Computed values

compound, space group, case, functional, remark, Mg 2p binding energy minus that of magnesium substituting for aluminum in charge state -1 [eV], "initial-state component of the Mg 2p XPS chemical shift, referenced to magnesium substituting for aluminum in the -1 charge state [eV]", core-hole screening contribution to the Mg 2p binding-energy shift with respect to substitutional Mg_Al with charge -1 [eV]
wurtzite AlN, P63mc, "Mg on Al's site next to Ti on Al's site, charge 0, atom: Mg with 4 N at 2.01 to 2.07 Å, part of the defect", r2SCAN ΔSCF, "such values missed their lab check, which had only other elements; the frozen core may make Mg's shifts 10 to 20% too large", 0.65, 0.67, -0.02